HSE06 hybrid DFT predicts that SrMn$_{2}$As$_{2}$(101) surface in I4/mmm, no. 139 (outermost layer As, subsurface Mn, from the bulk band edges) has an E$_{vac}$ − E$_{CBM}$ of 3.99 eV.
r2SCAN meta-GGA gives N migration by the interstitial mechanism in Ru in P63/mmc (hcp) a migration energy barrier along the [0 0 1] direction of 0.99 eV and a three-dimensional diffusion barrier (upper limit) of 1.08 eV.
HSE06 hybrid DFT predicts that a pair made of N substituting for O and Si substituting for Ge in rutile GeO$_{2}$ in P4$_{2}$/mnm, no. 136 has an acceptor ionization energy (0/-) of 2.43 eV and a trap depth E$_{c}$ − E$_{t}$ (0/-) of 1.31 eV.
r2SCAN+rVV10 predicts that Ca$_{4}$MgTe$_{5}$(10$\bar{1}$4) surface in R$\bar{3}$m, no. 166 (outermost layer Te (out of CaTe), subsurface Ca (out of CaTe), Te (out of CaTe), Ca (out of CaTe) and MgTe) has an outward relaxation of surface Te atoms relative to the slab center of -0.55 Å.